MnFe2PdNi2, (110) film, about 7 Å thick (on the ordered crystal's own axes)
functional: r²SCAN
density of states within about 0.2 eV of the Fermi energy: 0.624 states/eV per atom
spin polarization around the Fermi energy: -50.55 %
maximum site-projected spin moment: 4.144 μ_B

WAs (space group I4₁md)
functional: r2SCAN+rVV10
density of states within about 0.2 eV of the Fermi energy: 0.591 states/eV per atom
average vF: 4.295 10⁵ m/s

(100) Pd₈Au₂Te surface (space group C2/m), 6.9-Å-thick slab
functional: r²SCAN
density of states within about 0.2 eV of the Fermi energy: 0.725 states/eV per atom

RhAg₈ (space group I4/mmm)
functional: r2SCAN+SOC
density of states within about 0.2 eV of the Fermi energy: 0.368 states/eV per atom

Bi (space group P63/mmc), (11-20) surface, 10.7 Å film
functional: PBEsol+D3(BJ)
remark: doubtful
density of states within about 0.2 eV of the Fermi energy: 0.052 states/eV per atom

Hf4VN4 (space group I4/m)
functional: r2SCAN+SOC
density of states within about 0.2 eV of the Fermi energy: 0.358 states/eV per atom

La2Pd6B (space group R-3m)
functional: r²SCAN
density of states within about 0.2 eV of the Fermi energy: 0.286 states/eV per atom

HfIn2 (space group I41/amd), (001) surface, 13.4 Å film
functional: HSE
density of states within about 0.2 eV of the Fermi energy: 0.331 states/eV per atom